{"compound": "TaVO5", "space_group": "I4mm", "system": "at 4 GPa", "method": "PBEsol", "a [angstrom]": 5.075, "c-axis lattice parameter [angstrom]": 8.986, "D_calc [g/cm3]": 4.476, "average nearest-neighbor distance [angstrom]": 1.782, "shortest Ta–neighbor distance in the first coordination shell [angstrom]": 1.859, "longest Ta bond length in the first coordination shell [angstrom]": 1.912}
{"compound": "SrCuNiAs2", "space_group": "I-4m2", "system": "biaxially strained by +0.75% in the (110) plane", "method": "PET-OMat-S (machine-learned potential)", "volume per atom [Å³/atom]": 18.5}